First-principles data

Q: What does HSE06 hybrid DFT give for the La-Al-Sn compound La$_{5}$Al$_{2}$Sn (I4/mcm, tetragonal)?
A: The density of states within about 0.4 eV of the Fermi energy is 0.794 states/eV per atom.

Task: estimate the r2SCAN meta-GGA result for ordered Ta$_{0.5}$Nb$_{0.5}$Co (P2$_{1}$/m, monoclinic).
Answer: a-axis length 4.983 angstrom, b-axis lattice constant 3.930 angstrom, unit-cell parameter c 6.056 angstrom, crystallographic density D$_{x}$ 11.51 g/cm3, mean nearest-neighbour (NN) spacing 2.526 angstrom and lattice parameter β (conventional cell) 107.7 degrees

Q: What does PET-MAD-S 1.6 (machine-learned potential) give for SrPb$_{2}$SnTe$_{4}$ (strontium lead tin telluride) (P4/mmm, tetragonal)?
A: The volume per atom is 35 Å3/atom.

Q: What does r2SCAN+SOC give for a neutral vacant Pt site (4-fold site) in Ba$_{2}$IrPt$_{3}$Ge$_{4}$ (barium iridium platinum germanide) (P$\bar{4}$m2, tetragonal) (relative to the pure elements, supercell of 30 atoms) (remark: doubtful: it includes the strain energy of another functional's geometry)?
A: The defect formation energy is 1.3 eV.

Q: What does r2SCAN meta-GGA give for the (11$\bar{2}$0) surface of CuZnOS (P3m1, trigonal) (8.3-Å-thick slab)?
A: The density of states within about 0.2 eV of the Fermi energy is 0.523 states/eV per atom.

Task: estimate the r2SCAN meta-GGA result for the (311) surface of uranium trisilicide (Pm$\bar{3}$m, cubic) (12.0-Å-thick slab).
Answer: density of states within about 0.2 eV of the Fermi energy 1.010 states/eV per atom

Q: What does r2SCAN-L give for the (010) surface of Sr$_{2}$GaSbP (P2$_{1}$/m, monoclinic) (8.8-Å-thick slab) (remark: doubtful: it includes the strain energy of another functional's geometry)?
A: The surface energy γ is 0.5 J m⁻².

Task: estimate the r2SCAN meta-GGA result for a neutral vacant Ti site (site 2 of 3) in Ti$_{5}$Se$_{8}$ (titanium selenide) (C2/m, monoclinic) (supercell of 26 atoms).
Answer: mean outward displacement of first-shell atoms from the defect site 0.015 angstrom and maximum host-atom displacement Δr$_{max}$ 0.129 angstrom

Q: What does r2SCAN meta-GGA give for a neutral Cu interstitial in ScInN2 (P1) (24-atom cell)?
A: The maximum host-atom displacement Δr$_{max}$ is 0.207 angstrom.

Q: What does r2SCAN+D3(BJ) give for an ultrathin sheet of BiInSb$_{2}$Te$_{6}$ (Pm, monoclinic) (1-layer slab)?
A: The ΔH$_{f}$ is -0.2 eV per atom.

Task: estimate the HSE06 hybrid DFT result for the (001) surface of La-Pd-In compound LaPdIn$_{2}$ (Cmcm, orthorhombic) (18.7-Å-thick slab).
Answer: computed electronic band gap 0.0 eV

Q: What does HSE06 hybrid DFT give for a neutral vacant Al site (next to 6 Al, 2 Mo, 2 Ni and 2 Ti) in Ti-Mo-Ni-Al compound TiMoNi$_{2}$Al$_{4}$ (Pmm2, orthorhombic) (supercell of 32 atoms)?
A: The density of states within about 0.4 eV of the Fermi energy is 0.450 states/eV per atom.